Computed values

amorphous InGaZnO4, Zn atom (with a share of the trapped electrons; neighbours O at 1.96, 2.03 and 2.05 Å; nearest metal In at 2.67 Å; 1.94 Å from the defect) at an O vacancy holding one H (charge -1; as H on metal; the missing O was bonded to 1 In, 1 Ga and 1 Zn; nearest metals In at 1.8 Å, Zn at 1.9 Å, Ga at 2.1 Å, In at 2.7 Å and In at 3.5 Å) by LAK ΔSCF on r2SCAN geometries (remark: not checked against measurements; a learned potential made the glass; it may ionize in a larger cell; metals trap two of the electrons, and in HSE06 such forms are almost never as stable as charge +1; without the cell's charged background, about 0.2 eV higher per unit of positive charge) => core-level Zn 2p binding-energy shift (relative to its element's mean in the defect-free film) -0.34 eV